First-principles data

gaseous IrF2⁺, cation of: iridium difluoride by ωB97M-V//ωB97X-D3(BJ) → ground-state spin multiplicity 5
gaseous TeOF⁺, cation of: fluorooxotellurium by ωB97M-V//ωB97X-D3(BJ) → ground-state spin multiplicity 1
gaseous Mo(NtBu)2(NMe2)⁺, cation of: bis(tert-butylimido)(dimethylamido)molybdenum by ωB97M-V//ωB97X-D3(BJ) → ground-state spin multiplicity 1
gaseous PtO2, name: platinum dioxide by ωB97M-V//ωB97X-D3(BJ) → ground-state spin multiplicity 1